Computed values

PBEsol gives trigonal Ag₂KRbTe₂ [P3̄m1, No. 164] an average electron effective mass of 0.06 mₑ.

TASK gives In4P3Sb [P-43m] an average electron effective mass of 0.09 mₑ.

r²SCAN gives orthorhombic O₃SrZn₂ [Immm, No. 71] an average electron effective mass of 0.30 mₑ.

GLLB-SC predicts that monoclinic Ca₂GeSnTe₄ [P2/m, No. 10] has an average electron effective mass of 0.24 mₑ.